Relaxed structures from a DFT study of N on P's site at the In core of the 30° Shockley partial in InP (F-43m)

They can include metastable forms and reference structures, such as a clean host or a free molecule. Learned potentials proposed many of the starting structures, and made any amorphous part.

The defect in the dipole's cell (In288NP287, charge -2), relaxed in r2SCAN:
576
Lattice="22.3452 -20.4671 0.9988 21.172 20.4671 -0.9253 0 0 16.707" pbc="T T T"
P 13.003 9.797 -0.406
In 27.554 7.217 -0.266
P 27.516 9.773 -0.26
In 15.43 10.642 -0.277
In 29.913 10.636 -0.343
P 15.459 13.207 -0.253
P 17.896 6.39 -0.226
P 25.148 6.374 -0.199
In 20.316 7.227 -0.191
P 20.285 9.784 -0.205
In 22.699 10.628 -0.203
P 22.698 13.185 -0.16
In 17.886 14.046 -0.169
In 25.105 14.035 -0.197
In 25.227 3.819 -0.134
P 17.959 16.604 -0.073
P 25.128 16.59 -0.109
In 20.382 17.472 -0.051
In 15.859 0.443 0.037
In 22.943 0.415 0.026
P 13.521 -0.48 0.142
In 28.002 -2.975 0.235
In 13.549 -3.034 0.295
P 30.529 -7.217 0.39
P 32.982 -3.729 0.372
In 11.178 -6.566 0.485
In 32.948 -6.31 0.484
P 11.226 -4.051 0.498
P 8.74 -7.289 0.621
In 6.347 -3.007 0.743
In 35.421 -2.93 0.862
P 6.389 -0.444 0.878
In 4.054 0.468 0.999
P 42.949 -0.436 1.105
In 40.553 0.428 1.172
P 4.393 3.004 1.245
P 35.629 -0.405 1.297
In 6.85 3.833 1.308
P 6.915 6.392 1.419
In 35.91 3.873 1.518
P 35.96 6.429 1.547
P 9.971 -0.637 1.644
P 33.508 3.102 1.552
In 9.356 7.211 1.616
In 31.178 7.224 1.643
P 11.889 2.925 1.72
P 31.144 9.784 1.706
In 11.791 10.679 1.665
In 14.302 3.827 1.847
In 28.889 3.822 1.836
P 14.243 6.386 1.764
P 28.777 6.379 1.808
P 16.65 9.793 1.824
In 26.315 10.624 1.836
P 26.473 2.976 1.938
P 21.53 6.377 1.904
In 16.667 7.233 1.852
In 23.942 7.222 1.891
P 23.906 9.779 1.883
In 19.072 10.634 1.883
P 19.088 13.194 1.923
P 26.306 13.18 1.877
In 21.504 14.045 1.939
P 31.264 -0.452 1.976
P 19.192 2.978 1.957
In 21.606 3.822 1.972
P 21.561 16.604 2.034
In 23.973 17.469 2.006
P 24.18 -0.438 2.112
In 12.243 0.414 2.145
In 19.352 0.428 2.136
In 26.579 0.422 2.077
In 21.896 -16.622 2.24
P 16.952 -0.427 2.186
P 19.477 -17.476 2.271
P 21.991 -14.063 2.331
In 24.409 -13.213 2.339
In 21.995 -6.391 2.338
P 21.932 -3.835 2.262
In 17.103 -2.981 2.299
In 24.346 -2.99 2.27
In 33.513 0.666 2.311
In 17.187 -13.196 2.396
P 24.438 -10.653 2.369
P 17.199 -10.642 2.424
In 19.606 -9.795 2.374
In 26.861 -9.807 2.415
P 19.584 -7.238 2.356
P 26.854 -7.247 2.384
In 14.754 -6.409 2.445
P 14.711 -3.852 2.407
P 29.232 -3.836 2.357
In 31.652 -2.947 2.395
In 29.277 -6.393 2.46
In 9.963 -3.101 2.484
P 31.723 -10.678 2.559
In 12.374 -9.825 2.562
P 12.358 -7.275 2.607
P 34.161 -7.211 2.6
In 7.535 -6.439 2.717
In 36.596 -6.398 2.834
P 7.56 -3.888 2.781
In 7.82 0.428 2.813
P 36.658 -3.84 2.933
In 39.103 -3.009 3.026
P 2.964 -0.438 3.106
P 39.367 -0.459 3.247
In 0.574 0.437 3.166
In 36.978 0.372 3.364
P 8.125 2.93 3.38
P 37.085 2.958 3.57
In 10.586 3.726 3.75
In 32.387 3.966 3.715
P 10.58 6.314 3.726
In 34.779 7.266 3.653
P 32.354 6.496 3.764
In 12.997 7.217 3.835
P 13.003 9.793 3.773
In 29.939 10.632 3.807
P 30.045 2.961 3.941
In 27.571 7.227 3.903
P 27.533 9.783 3.91
In 15.428 10.641 3.906
P 15.452 13.205 3.937
P 15.531 2.974 3.974
In 17.959 3.82 4.031
In 25.25 3.82 4.024
P 17.89 6.379 3.953
P 25.165 6.376 3.972
In 20.311 7.223 3.988
P 20.287 9.782 3.972
In 22.703 10.632 3.976
P 22.714 13.192 4.016
In 17.878 14.044 4.016
In 25.125 14.048 3.981
In 30.128 0.384 4.106
P 22.841 2.973 4.061
P 17.94 16.602 4.123
P 25.188 16.611 4.066
In 20.36 17.465 4.133
P 27.736 -0.451 4.2
P 20.59 -0.434 4.211
In 15.661 0.427 4.236
In 22.986 0.421 4.195
P 23.103 -17.471 4.327
In 25.53 -16.614 4.338
In 20.724 -2.986 4.346
In 18.302 -16.628 4.392
P 25.618 -14.055 4.432
In 20.789 -13.209 4.427
P 23.207 -7.242 4.434
In 18.38 -6.393 4.448
P 18.322 -3.839 4.38
P 25.565 -3.845 4.378
In 27.984 -2.993 4.42
P 13.223 -0.436 4.367
P 18.382 -14.065 4.47
In 28.047 -13.21 4.499
P 20.809 -10.649 4.461
P 28.086 -10.645 4.515
In 16.002 -9.799 4.524
In 23.224 -9.8 4.455
P 15.978 -7.248 4.518
In 25.627 -6.401 4.461
P 32.987 -3.726 4.543
In 13.479 -2.985 4.473
P 13.604 -10.658 4.617
In 30.515 -9.793 4.628
P 30.53 -7.219 4.567
In 11.115 -6.361 4.668
In 32.95 -6.309 4.66
P 11.061 -3.771 4.691
P 8.74 -7.277 4.787
In 6.433 -3.003 4.914
In 35.451 -2.965 5.029
P 6.73 -0.442 5.006
In 4.285 0.428 5.142
In 33.594 0.667 5.114
P 42.872 -0.442 5.299
In 40.481 0.429 5.383
P 4.425 2.985 5.412
P 35.83 -0.465 5.495
In 6.87 3.817 5.463
P 6.925 6.381 5.583
In 35.943 3.9 5.673
P 35.978 6.448 5.735
P 33.552 3.124 5.821
In 9.36 7.209 5.784
In 11.79 10.68 5.84
P 11.84 2.886 5.925
P 14.229 6.364 5.946
In 31.149 7.288 5.874
P 31.135 9.831 5.899
In 14.271 3.796 6.037
In 28.835 3.827 6.019
P 28.768 6.385 5.99
In 16.656 7.221 6.029
P 16.647 9.784 6.002
In 26.321 10.612 6.011
P 19.208 2.98 6.129
P 26.438 2.97 6.128
In 21.625 3.82 6.145
P 21.537 6.376 6.079
In 23.951 7.215 6.064
P 23.91 9.772 6.058
In 19.07 10.629 6.058
P 19.092 13.188 6.097
P 26.304 13.167 6.058
In 21.507 14.045 6.11
P 31.479 -0.373 6.184
P 21.569 16.604 6.201
In 23.98 17.478 6.164
P 16.972 -0.433 6.283
P 24.164 -0.442 6.307
In 19.368 0.429 6.272
In 26.557 0.416 6.281
In 21.908 -16.616 6.43
P 21.929 -3.836 6.45
P 19.497 -17.478 6.474
P 21.992 -14.057 6.511
In 24.408 -13.199 6.518
P 24.443 -10.641 6.546
P 19.584 -7.234 6.542
In 21.996 -6.391 6.521
P 14.712 -3.855 6.535
P 29.26 -3.81 6.529
In 17.104 -2.984 6.455
In 24.342 -2.992 6.453
In 17.206 -13.187 6.572
P 17.204 -10.633 6.609
In 19.612 -9.79 6.555
In 26.866 -9.795 6.595
P 26.865 -7.233 6.56
In 14.76 -6.409 6.603
In 29.29 -6.373 6.636
In 31.683 -2.899 6.569
In 12.094 0.398 6.562
P 31.723 -10.681 6.735
In 12.379 -9.825 6.697
P 12.362 -7.276 6.696
P 34.156 -7.211 6.779
In 7.537 -6.469 6.902
In 9.927 -3.098 6.918
In 36.589 -6.393 7.025
P 7.532 -3.919 7
P 36.636 -3.834 7.142
In 39.076 -2.99 7.216
P 2.994 -0.426 7.196
In 7.679 0.448 7.236
In 0.597 0.438 7.287
P 39.289 -0.436 7.471
In 36.895 0.459 7.625
P 8.082 2.968 7.58
P 9.928 -0.63 7.751
P 37.085 3.014 7.759
In 34.768 7.288 7.836
In 10.558 3.747 7.94
In 32.377 3.923 7.94
P 10.57 6.329 7.906
P 32.358 6.471 7.945
In 12.993 7.223 8.011
P 13.001 9.798 7.95
In 29.924 10.618 8.014
P 15.562 2.977 8.145
P 30.019 3.005 8.125
P 17.899 6.39 8.127
In 27.566 7.209 8.095
P 20.288 9.783 8.148
P 27.523 9.766 8.095
In 15.429 10.642 8.083
In 22.702 10.626 8.149
P 15.458 13.207 8.116
In 30.209 0.459 8.23
P 22.839 2.971 8.25
In 17.976 3.836 8.199
In 25.253 3.815 8.228
P 25.158 6.37 8.158
In 20.319 7.226 8.161
P 22.701 13.183 8.193
In 17.885 14.048 8.187
In 25.108 14.032 8.154
P 25.131 16.588 8.243
P 17.955 16.606 8.287
In 20.379 17.473 8.305
P 20.547 -0.428 8.396
P 27.81 -0.428 8.353
In 15.857 0.443 8.39
In 22.953 0.417 8.382
P 23.112 -17.472 8.51
In 25.541 -16.615 8.503
In 20.707 -2.98 8.525
P 13.519 -0.48 8.495
In 18.317 -16.617 8.584
P 25.622 -14.057 8.6
In 20.795 -13.204 8.609
P 20.818 -10.645 8.639
In 23.231 -9.795 8.635
P 23.218 -7.237 8.612
In 18.366 -6.385 8.627
In 25.636 -6.391 8.638
P 18.3 -3.828 8.559
P 25.581 -3.833 8.553
In 13.549 -3.033 8.648
In 28.001 -2.975 8.589
P 18.388 -14.056 8.652
In 28.053 -13.221 8.667
P 28.087 -10.653 8.69
In 15.988 -9.789 8.701
P 15.959 -7.234 8.698
P 30.526 -7.221 8.745
P 32.969 -3.731 8.724
P 13.579 -10.623 8.796
In 30.514 -9.796 8.805
In 11.18 -6.567 8.837
In 32.945 -6.311 8.84
P 11.226 -4.052 8.851
P 8.745 -7.303 8.975
In 6.349 -3.011 9.093
In 35.402 -2.91 9.217
P 6.39 -0.446 9.231
In 4.056 0.468 9.352
P 42.942 -0.435 9.462
In 40.545 0.43 9.532
P 4.395 3.004 9.6
P 35.593 -0.376 9.664
In 6.851 3.834 9.662
P 6.916 6.393 9.774
In 35.923 3.896 9.868
P 35.969 6.448 9.91
P 9.97 -0.638 10.001
In 9.357 7.213 9.971
In 11.792 10.685 10.02
P 11.889 2.925 10.072
P 33.51 3.195 10.069
P 14.243 6.386 10.117
In 31.171 7.245 10.073
P 31.144 9.8 10.091
In 14.302 3.827 10.199
P 28.777 6.381 10.184
In 16.668 7.231 10.205
In 23.944 7.222 10.244
P 16.652 9.792 10.179
P 23.908 9.778 10.235
In 19.074 10.634 10.234
In 26.317 10.622 10.188
P 26.308 13.179 10.228
P 19.194 2.978 10.309
P 26.479 2.976 10.324
In 21.608 3.822 10.322
In 28.893 3.825 10.266
P 21.532 6.377 10.257
P 19.091 13.194 10.276
In 21.506 14.045 10.29
P 31.289 -0.433 10.37
In 26.598 0.421 10.434
P 21.564 16.604 10.386
In 23.976 17.468 10.357
P 16.951 -0.426 10.539
P 24.194 -0.434 10.467
In 12.243 0.414 10.499
In 19.351 0.428 10.488
In 21.901 -16.621 10.614
P 21.936 -3.832 10.617
In 24.35 -2.986 10.626
P 19.485 -17.478 10.674
P 21.993 -14.062 10.691
In 17.196 -13.186 10.747
In 24.411 -13.211 10.696
P 24.44 -10.65 10.726
In 19.611 -9.79 10.728
P 19.587 -7.234 10.711
P 26.857 -7.242 10.739
In 21.999 -6.388 10.693
P 29.235 -3.827 10.712
In 17.104 -2.979 10.653
In 33.505 0.74 10.716
P 17.203 -10.633 10.777
In 26.863 -9.803 10.77
In 14.755 -6.406 10.801
In 29.279 -6.386 10.814
P 14.711 -3.85 10.762
In 9.963 -3.102 10.837
In 31.655 -2.937 10.752
P 31.724 -10.675 10.915
In 12.376 -9.82 10.917
P 12.359 -7.271 10.962
P 34.159 -7.204 10.957
In 7.538 -6.442 11.067
P 7.561 -3.891 11.133
In 36.589 -6.373 11.192
In 7.82 0.428 11.165
P 36.638 -3.808 11.298
In 39.09 -3 11.38
P 2.966 -0.438 11.459
In 0.576 0.437 11.519
P 39.343 -0.45 11.604
In 36.956 0.395 11.73
P 8.127 2.931 11.733
P 37.006 2.972 11.969
In 34.775 7.278 12.018
In 10.588 3.727 12.102
P 10.581 6.315 12.08
P 13.004 9.795 12.126
P 32.369 6.468 12.177
In 12.998 7.219 12.187
In 29.931 10.65 12.178
P 15.529 2.974 12.326
In 32.501 3.93 12.336
P 17.889 6.378 12.305
P 25.159 6.38 12.33
In 20.309 7.223 12.339
In 27.564 7.234 12.27
P 20.288 9.782 12.323
P 27.528 9.79 12.269
In 15.428 10.646 12.257
In 22.702 10.633 12.327
P 15.453 13.212 12.284
In 25.125 14.049 12.331
P 22.83 2.972 12.417
P 30.109 2.976 12.36
In 17.957 3.819 12.381
In 25.234 3.823 12.388
P 22.715 13.193 12.368
In 17.879 14.047 12.366
P 25.189 16.611 12.417
In 22.983 0.421 12.543
In 30.144 0.399 12.501
P 17.939 16.605 12.47
In 20.36 17.466 12.484
P 20.588 -0.435 12.563
P 27.752 -0.442 12.563
In 15.66 0.427 12.589
P 23.112 -17.472 12.693
In 25.537 -16.612 12.695
P 18.322 -3.84 12.734
P 25.572 -3.84 12.734
In 20.723 -2.988 12.701
P 13.222 -0.435 12.722
In 18.245 -16.63 12.774
P 18.369 -14.07 12.826
P 25.621 -14.053 12.788
In 20.78 -13.213 12.784
P 20.806 -10.652 12.815
In 23.222 -9.8 12.811
P 23.209 -7.242 12.789
In 18.38 -6.394 12.803
In 25.629 -6.397 12.817
In 13.479 -2.984 12.828
In 27.993 -2.985 12.779
In 28.049 -13.206 12.854
P 28.088 -10.641 12.87
In 16.004 -9.8 12.88
P 15.978 -7.249 12.873
P 30.532 -7.21 12.922
P 32.98 -3.712 12.901
P 13.603 -10.65 12.974
In 30.516 -9.786 12.983
In 11.115 -6.359 13.024
In 32.95 -6.298 13.017
P 11.061 -3.769 13.046
P 8.736 -7.263 13.148
In 6.434 -3.002 13.264
In 35.42 -2.897 13.387
P 6.731 -0.442 13.358
In 4.287 0.428 13.494
In 33.578 0.981 13.537
P 42.871 -0.441 13.649
In 40.481 0.431 13.729
P 4.433 2.984 13.767
In 6.876 3.818 13.817
P 35.747 -0.377 13.857
P 6.928 6.382 13.936
In 35.667 3.82 14.044
N 33.57 3.165 14.124
P 35.924 6.381 14.09
In 9.362 7.212 14.138
In 11.793 10.683 14.193
P 11.841 2.887 14.279
P 14.23 6.364 14.298
P 28.767 6.39 14.348
In 31.153 7.3 14.253
P 31.131 9.839 14.262
In 14.272 3.796 14.39
In 28.823 3.827 14.392
P 21.53 6.377 14.432
In 16.656 7.221 14.381
In 23.942 7.22 14.418
P 16.648 9.784 14.351
P 23.904 9.776 14.412
In 19.071 10.629 14.41
In 26.313 10.62 14.366
P 19.093 13.189 14.447
P 26.3 13.174 14.412
P 19.198 2.978 14.482
P 26.427 2.972 14.484
In 21.611 3.822 14.497
In 21.508 14.045 14.462
In 23.981 17.478 14.515
P 16.97 -0.435 14.636
P 31.535 -0.291 14.569
In 19.365 0.427 14.624
In 26.54 0.418 14.629
P 21.57 16.605 14.551
P 24.152 -0.446 14.657
P 19.482 -17.478 14.828
In 21.897 -16.614 14.783
P 21.926 -3.843 14.803
In 17.103 -2.986 14.809
In 24.339 -2.997 14.806
P 21.989 -14.056 14.865
In 17.161 -13.234 14.926
In 24.407 -13.197 14.872
P 24.445 -10.637 14.9
In 19.592 -9.811 14.909
In 26.87 -9.786 14.949
P 19.576 -7.251 14.895
P 26.876 -7.221 14.915
In 21.988 -6.4 14.874
P 14.711 -3.857 14.888
P 29.289 -3.776 14.886
In 31.716 -2.84 14.933
In 12.098 0.401 14.918
P 17.184 -10.67 14.962
In 14.76 -6.411 14.958
In 29.302 -6.348 14.99
P 31.726 -10.677 15.087
In 12.376 -9.822 15.055
P 12.361 -7.274 15.052
P 34.159 -7.207 15.13
In 7.53 -6.456 15.259
In 9.927 -3.097 15.273
In 36.589 -6.377 15.365
P 7.529 -3.909 15.355
P 36.634 -3.814 15.471
P 2.995 -0.426 15.547
In 39.079 -2.989 15.564
In 0.599 0.437 15.635
In 7.678 0.449 15.589
P 39.299 -0.437 15.819
P 8.083 2.968 15.934
In 36.907 0.447 15.967
In 32.542 3.77 15.985
P 9.929 -0.628 16.103
P 36.999 3.007 16.071
In 34.75 7.281 16.181
In 10.559 3.747 16.295
P 10.571 6.329 16.259
P 32.384 6.354 16.251
P 30.105 3.011 16.428
In 12.994 7.222 16.364
P 15.56 2.977 16.5
In 30.163 0.465 16.57
P 22.821 2.969 16.599
In 17.973 3.837 16.555
P 20.539 -0.432 16.748
P 27.78 -0.431 16.702
P 23.117 -17.473 16.853
In 18.248 -16.623 16.906
In 25.544 -16.615 16.853
P 18.297 -3.835 16.912
P 25.581 -3.836 16.905
In 20.703 -2.985 16.877
P 18.371 -14.066 17.003
P 25.623 -14.056 16.951
In 20.781 -13.212 16.959
In 28.054 -13.219 17.019
P 20.81 -10.652 16.991
P 28.088 -10.652 17.042
In 23.225 -9.8 16.987
P 23.215 -7.242 16.965
In 18.362 -6.392 16.98
In 25.634 -6.393 16.99
P 13.573 -10.633 17.15
In 15.984 -9.801 17.053
P 15.956 -7.244 17.051
In 30.515 -9.793 17.156
